Within PBE+U, Cs$_{2}$V$_{2}$Bi$_{2}$O$_{7}$ (Imm2, No. 44) is found to have a mean atomic volume of 24.2 Å³ per atom.